Task: estimate the r2SCAN on r2SCAN+rVV10 geometries result for reacted MeSH (split into CH3S (on Mo) and H (on Mo)) on Mo(110) with one threefold-site O atom per two top-layer Mo atoms (2×1 periodicity) (coverage 0.89 × 10¹⁴ cm⁻²) (remark: other products may be lower).
Answer: work function with the adsorbate 4.53 eV